Simulation summary

| crystal | symmetry | theory | lowest zone-centre optic mode frequency (negative when imaginary) [cm-1] |
|---|---|---|---|
| Cu3S2 | R32 | MACE-MPA-0 (machine-learned potential) | 97.66 |